DFT results

[DFT-r2SCAN] monoclinic K2Be(SO4)2·2H2O (space group P21/c, monoclinic): me* = 0.57 mₑ